DFT results

1. substitutional C on an O site with added H near the amorphous Al2O3/amorphous InGaZnO4 interface, 0.1 angstroms inside the InGaZnO4 (amorphous) from interface 2: HISS (remark: one site in one model; the glass itself may hold the carrier; the defect moves or rebonds away from this site; its depth differs with its charge; the same calculation in HSE06 missed its lab check) ε(+3/-1) − E_VBM, a-InGaZnO4 3.39 eV
2. O-vacancy defect near the interface of an amorphous SiO2 film on amorphous InGaZnO4, 1.5 angstroms inside the SiO2 (amorphous) from interface 2: HSE06 (remark: one site in one model; one charge is only metastable; includes a wider rearrangement of the stack; an unsure charge correction; this method missed its lab check) ε(+2/+1) − E_VBM, a-InGaZnO4 5.27 eV
3. substitutional Al on an Ga site with added F near the amorphous HfO2/amorphous InGaZnO4 interface, 2.9 angstroms inside the InGaZnO4 (amorphous) from interface 1: TASK (remark: one site in one model; a metastable level in HSE06; involves a charge at which the stack's own anions bond to each other; the same calculation in HSE06 missed its lab check) ε(+1/0) − E_VBM, a-InGaZnO4 0.39 eV